Calculated properties

LDA predicts that orthorhombic ordered Cd0.8Zn0.2Se0.4Te0.6 (Imm2) has a formation energy of -0.42 eV per atom.

N12-SX predicts that HgPb3S4 (P-43m) has a mean electron effective mass of 0.26 electron masses.

HSE06 gives hexagonal Si5C (P-6m2) (uniaxial strain ∥ [1-100]: -3%) a volume of 16.3 Å³ per atom.

LDA gives trigonal ScNaTe2 (P-3m1) a mean electron effective mass of 0.66 electron masses.

HLE16 predicts that rhombohedral La2MgGeO6 (R-3) (remark: doubtful) has a computed band gap of 2.00 eV.

HSE06 predicts that tetragonal TiHfN2O (I4mm) has a computed smallest direct gap of 2.552 eV.

PBEsol+D4 predicts that HgGaTeI (P3m1) has a computed band gap of 0.73 eV.

PET-OMat-S (machine-learned potential) gives Rb2VBr4I2 (C2/m) (remark: without LO-TO splitting) a highest zone-center phonon frequency of 229 cm⁻¹.